crystal, symmetry, case, theory, remark, result
rock-salt BaO with 1 Ca for Ba in 16 formula units, -, "stress-free, space group R3m", DD-PBE0 on r2SCAN+rVV10 geometries, not checked against measurements, calculated band gap 3.94 eV
GaSb, -, "substitutional Mn on the Ga site, q = -1, spin state 2S = 5", GGA-PBEsol, -, Mn-Sb bond length (4 nearest Sb atoms) 2.62 Å
gas-phase dissociation SeMe(NiPr2) → Se(NiPr2) + CH3, -, -, PBE0-D3(BJ)//ωB97X-D3(BJ), not checked against measurements, D_0 2.07 eV
a free-standing (001) film of 6 cation layers cut from tetragonal (P42/nmc) HfO2, -, "indexed on a 3.6 × 3.6 × 5.2 Å cell, with 2 × (O added as a peroxide) on each face per 25 Å² cell", one-shot HSE06 on r2SCAN+rVV10 orbitals and geometries, not checked against measurements; the bare film is only metastable; it may have no barrier to the lower form; only metastable, "peroxide formation energy per added O, referenced to the clean slab and O2 (negative = exothermic) 0.564 eV; ionisation energy change ΔIE from the bare film (bulk band-edge reference, two-face average) 0.34 eV"
bare Co(0001), -, "ordered monolayer of the carboxylic acid C7H5F9O2 (R-COOH → RCOO* + ½ H2, R = 1H,1H,2H,2H-perfluorohexyl), 2.72 molecules per nm², 1 per cell", BEEF-vdW on rev-vdW-DF2 geometries, this kind of calculation missed its lab check; such changes were mostly too negative, work function shift relative to the uncoated surface -0.46 eV
InP, -, "defect pair of substitutional Mg on the In site and substitutional O on the P site, charge 0, C3v symmetry, atom: the defect's Mg, with 1 O and 3 P as neighbours", r2SCAN meta-GGA, -, single-atom spring constant k_max along the stiffest direction with all other atoms clamped 5.97 eV/Å²; middle eigenvalue of the on-site force-constant matrix with all other atoms held fixed 5.36 eV/Å²; on-site force constant along the softest direction (all other atoms fixed) 5.35 eV/Å²
wurtzite GaN, P63mc, "Be on Ga's site next to P on N's site, charge 0, spin 1/2, about Cs symmetry, nucleus: Ga with 3 N at 1.92 to 1.94 Å and 1 P at 2.24 Å, 2.24 Å from the atom with the most spin, mean of 2 alike", DD-PBE0 on HSE06 geometries, -, site spin magnetisation (Voronoi-cell integration) 0.013 electrons
the Si adatom on Si/W-terminated C11b WSi2(110), -, ideal cut, r2SCAN meta-GGA, not checked against measurements; this ideal face wouldn't be stable in equilibrium; may not be converged with the cell's size, "E_form^eff (T = 300 °C, vs. bulk crystal at exact stoichiometry) -0.52 eV"
otherwise H-terminated Ge(001)-(2×1), -, "reaction I* + H* → HI(g) (recombinative desorption) at facing atoms of two dimer rows (Ge-I and Ge-H), 2.56 nm² surface cell", rev-vdW-DF2//r2SCAN+rVV10, not checked against measurements, reaction energy to the separated products 2.50 eV
"NH2/NH-terminated β-Si3N4(0001) (6.0 and 6.0 nm⁻², respectively)", -, "etch step (*N)2(*NH)SiF + HF(g) + HF(g) → (*N)2SiF2···*NH2 + HF(g) (HF adding across the Si-N back bond (to *NH), with a second HF as the proton's relay), 1.50 nm² surface cell", ωB97M-V//r2SCAN+rVV10 with a CCSD(T) cluster correction, r2SCAN+rVV10 missed its lab check on barriers; a higher saddle may lie on the way, "activation energy E_a, referenced to the adsorbed state 1.16 eV; energy of the TS referenced to the separated reactants -0.20 eV; transition-state energy relative to the adsorbed products 0.17 eV; maximum energy climb along the path through desorption, from any state to a later one 1.64 eV"
reactant complex of the gas-phase reaction Hf(CH3O)3Cp + Si(OH)3(Si(OH)3) → Hf(Si(OH)3)(CH3O)2Cp + Si(OH)3(OCH3), -, "singlet; second reactant: a molecular model of an oxygen vacancy, which is an Si-Si bond; surface modeled: silica", r2SCAN-D4//ωB97X-D3(BJ), not checked against measurements, relative enthalpy at 298 K (vs. separated reactants) -73.1 kJ mol⁻¹
ZrN, Fm-3m, "dissolved In, Δμ_i ≤ 0 and vacancy E_f ≥ 0 as the only bounds on the rich limits, no limits from other compounds", RPBE on r2SCAN geometries, not checked against measurements, "equilibrium activation energy for diffusion by the interstitial mechanism, relative to its most stable site (Zr-rich limit) 9.76 eV; equilibrium activation energy for diffusion by the interstitial mechanism, relative to its most stable site (N-rich limit) 11.73 eV"
the aqueous oxidation of the Si-Ge bond of Si(OH)F2-GeH3 (a cluster model of SiGe) by peracetic acid, -, "3 further explicit waters, etchant at 1 mol/L, multistep oxidation", r2SCAN-D4/SMD//B3LYP-D4, this method missed its lab check; the change with temperature is unreliable; ωB97M-V's barriers for Ge and SiGe are far above those from measured etch rates, log10 of the reaction rate per bond in 1/s from the Eyring equation at 80 °C with 1 M etchant 5.8
aqueous oxidation of the Si-Si bond of SiH(SiH3)F-SiH3 (a silicon cluster model) by peracetic acid with HF, -, "3 more explicit waters, c(etchant) = 1 mol/L, etchant preassembled, oxidation in multiple steps", ωB97M-V/SMD//B3LYP-D4, "this method missed its lab check; in ωB97M-V/SMD it lies below a neighboring minimum, so is no barrier from that side", activation free energy ΔG‡ from the isolated reactants to TS1 at 25 °C (H transfer with formation of the Si-O bond) 38.2 kJ mol⁻¹
normal spinel MgAl2O4, -, "substitutional W on the Al site, μ_i = μ_i(pure element) for every species", rev-vdW-DF2 with HSE06 band edges, not checked against measurements, formation energy for E_F in the middle of the band gap 5.75 eV; most stable charge state with the Fermi level at midgap 1 e
one adsorbed palladium atom at a step with a triangular microfacet (B type) on the (0001) surface of titanium, -, -, transition-state theory on PBEsol, "the same calculation in r2SCAN+rVV10 missed its lab check on barriers; only a scale, as the barrier is under 3 kT", terrace site-to-site jump frequency per path at 400 °C 1.1e+11 s⁻¹
"indium zinc oxide (amorphous, 1 In per 3 Zn)", -, "In atom (bonded to 5 O; 3.64 Å from the defect) at an O vacancy holding one H (charge +1; as H on metal; the missing O was bonded to 3 In and 1 Zn; nearest metals In at 2.0 Å, In at 2.3 Å, Zn at 2.6 Å, In at 2.7 Å and In at 3.6 Å)", r2SCAN meta-GGA, "not checked against measurements; a learned potential made the glass; without the cell's charged background, about 0.2 eV higher per unit of positive charge; with the core hole its sign may differ", In 1s XPS binding energy shift (initial-state approximation) referenced to the mean of all In sites in the defect-free film -0.08 eV; initial-state ΔBE(In 1s) vs. the same atom without the defect 0.06 eV
Si-rich a-SiN:H with 13 at.% H (Si52N56H16 model), -, "reaction Si-Si + H2 → Si-H + H-Si of one molecule with one Si-Si bond, at one 2.6 Å bond picked for a low transition state, with the attacked Si bonded to 2 N and 2 Si, and the leaving Si to 1 N and 3 Si at angles of 109°, 112° and 126° to the bond, with the molecule beside it, before it reacts", r2SCAN+rVV10, the glass is a bond-switching model, Bader charge on the attacked Si atom 1.66 e; atoms-in-molecules (AIM) net charge of the leaving silicon 0.89 e; atoms-in-molecules (AIM) net charge of the molecule's attacking hydrogen -0.03 e; atoms-in-molecules (AIM) net charge of the transferred hydrogen 0.02 e
the aqueous cleavage of the Si-P bond of SiH2(OH)-PH2 (a cluster model of phosphorus-doped silicon) by acid hydrolysis with H3O⁺, -, "3 further explicit waters, etchant at 1 mol/L, direct path with no adduct", ωB97M-V/SMD//B3LYP-D4, "this method missed its lab check; no saddle was found, so a constrained structure stands in for it; probably too high, as the hydronium must stay beside the bond", "electronic energy of the second transition state relative to the separated reactants (Si-O forms, Si-P breaks and H transfer) 9.3 kJ/mol"
Si, Fd-3m, "Pt on Si's site at the Frank partial of vacancy type, Burgers vector 1/3⟨111⟩, line along ⟨110⟩, fault plane (111), core structure: 5/7 ring, with every atom fourfold, one defect per 15.4 Å of line", dielectric-dependent r2SCAN hybrid on r2SCAN geometries, the same calculation in r2SCAN missed its lab check, "E_b to the dislocation (q = 0, E_b > 0 attractive) 1.63 eV"
"gallium zinc oxide (amorphous, 2 Ga per 1 Zn)", -, "Zn atom (bonded to 4 O at 1.91 to 2.12 Å), quenched, defect-free, sample ID 5", r2SCAN meta-GGA, "such values missed their lab check; a learned potential made the glass; the sign means little, as η is near 1", electric quadrupole interaction constant C_Q(⁶⁷Zn) -15.5 MHz; electric-field-gradient (EFG) asymmetry η 0.94
polar orthorhombic (Pca21) ZrO2 with Ge on 6.25% of the cation sites and Sn on 6.25% of the cation sites, -, "stress-free, one quasi-random Zr28Ge2Sn2O64 cell, uniform polarization reversal with oxygen crossing the cation planes, through Pbcm", r2SCAN+rVV10, -, average volume per cation in the transition-state structure 32.67 Å3; calculated band gap (at the transition state) 3.97 eV
HfZrO4, Pc, "defect pair of substitutional Al on the Hf site and substitutional Ti on the Hf site, polar orthorhombic phase, Hf and Zr in alternate (001) planes, charge 0, spin 1/2, about C1 symmetry, nucleus: Hf with 7 O at 2.05 to 2.30 Å, 3.61 Å from the atom with the most spin", HSE06 hybrid DFT, "a lower, rearranged state exists", site spin magnetisation (Voronoi-cell integration) 0.000 electrons
"gallium zinc oxide (amorphous, 5 Ga per 1 Zn)", -, "O atom (bonded to 3 Ga; 2.91 Å from the defect) at an O vacancy (charge 0; the missing O was bonded to 3 Ga; nearest metals Ga at 1.5 Å, Ga at 1.6 Å, Ga at 2.8 Å, Ga at 3.1 Å and Ga at 3.7 Å)", r2SCAN meta-GGA, not checked against measurements; a learned potential made the glass; with the core hole its sign may differ, O 1s XPS binding energy shift (initial-state approximation) referenced to the mean of all O sites in the defect-free film 0.01 eV; initial-state ΔBE(O 1s) vs. the same atom without the defect 0.20 eV
added iridium atom in amorphous SiO2 of low density, -, "net charge 0, mean of per-cell minimum-energy sites", DD-PBE0 on r2SCAN geometries, not checked against measurements; the glass is a bond-switching model, E_sol (ref. free Ir atom) -1.47 eV
gas-phase dissociative ionization e⁻ + BMe3(thf) → BMe3⁺ + THF + 2 e⁻, -, thf: tetrahydrofuran, B2GP-PLYP-D3(BJ)//ωB97X-D3(BJ), not checked against measurements, thermochemical onset at 0 K 10.08 eV
pristine palladium (111) substrate, -, "C atom (in C3H9Si; bonded to 3 H and Si; one of 3 alike) of reacted SiHMe3 (split into C3H9Si (on Pd) and H (on Pd)), adsorbed at an areal density of 0.95/nm²", r2SCAN ΔSCF on r2SCAN+rVV10 geometries, "its lab check passed, but had no case like this; other products may be lower", "E_B(C 1s) (E_F = 0, calibrated to one experimental line) 283.17 eV"
"slab model of the antipolar orthorhombic Pbca Hf0.5Zr0.5O2 (001) surface (free-standing, 6 cation layers)", -, "indexed on a 10.0 × 5.2 × 5.1 Å cell, Hf and Zr in alternate planes, bare, doped with 1 Si for Hf per 53 Å² cell, dopants in the second cation layer", r2SCAN+rVV10, not checked against measurements, average effective coordination number of Si 4.7; average bond length around silicon 1.725 Å; average Bader charge on the silicon atoms 3.22 e; avg. bond-vector change (far from dopants) 0.02 Å
(V_O + H) complex near the interface of an amorphous Al2O3 layer on ZnO(11-20), -, at a depth of 0.5 Å in the ZnO from interface 1, r2SCAN meta-GGA, one site in one model; the passivant doesn't stay bonded at the defect; its depth differs with its charge; not checked against measurements, "binding energy (BE) relative to gas-phase atomic H (E_F − E_VBM = 0 in ZnO, positive means bound) 4.27 eV; E_b vs. free H atom (E_F = E_v + E_g/2 in ZnO, > 0 if bound) 3.65 eV"
surface reaction CH3CH2OH* → CH3CH2O* + H* over Ru(0001) at a chd coverage of 1.9 per nm², -, "1.59 nm² cell, chd: 1,3-cyclohexadiene", harmonic transition-state theory on r2SCAN+rVV10//rev-vdW-DF2, the same calculation in rev-vdW-DF2 missed its lab check on clean surfaces' barriers, log₁₀ of the forward rate constant k_f (s⁻¹) at 200 °C 8.6; log₁₀ of the forward rate constant k_f (s⁻¹) at 300 °C 9.4; log₁₀ of the forward rate constant k_f (s⁻¹) at 400 °C 9.9; log10 of the reverse reaction rate per site in s⁻¹ at unit coverages and 300 °C 0.7
rupture of the Zr–O bond of Zr(OH)3-OZr(OH)3 (a molecular model of ZrO2) on attack by acetic acid in water, -, "3 extra explicit H2O, [etchant] = 1 M, incoming ligand coordinates to the metal first", ωB97M-V/SMD//B3LYP-D4, "this method missed its lab check; includes the metal's uptake of water; the metal may hold too few waters; forms with a further bridge, which can be much lower, were left out", "Gibbs free energy of association of the separated reactants into the reactant complex at 25 °C -68.2 kJ mol⁻¹; activation free energy ΔG‡ from the isolated reactants to TS1 at 25 °C (H transfer with formation of the Zr-O bond) -58.6 kJ mol⁻¹; relative Gibbs energy of intermediate 1 (bond intact, new group other than H2O on the metal center, 25 °C, separated reactants = 0) -117.6 kJ mol⁻¹; ΔG of the second intermediate vs. separated reactants (bond intact, new ligand other than H2O on the metal, 25 °C) -79.2 kJ mol⁻¹; ΔG‡ for Zr-O bond cleavage via TS3 measured from the separated reactants at 25 °C -67.8 kJ mol⁻¹; Gibbs energy ΔG of the post-reactive complex relative to the reactants at infinite separation (25 °C) -78.4 kJ mol⁻¹"
gaseous BMe(NMe2), -, name: (dimethylamido)(methyl)boron, G0W0@ωB97X-D3(BJ)//ωB97X-D3(BJ), not checked against measurements, "vertical ionization energy from occupied level 13 (counted from the HOMO, degenerate levels as one) 21.2 eV; vertical ionization energy from occupied level 14 (counted from the HOMO, degenerate levels as one) 22.5 eV; vertical ionization energy from occupied level 15 (counted from the HOMO, degenerate levels as one) 23.3 eV; vertical ionization energy from occupied level 16 (counted from the HOMO, degenerate levels as one) 28.3 eV"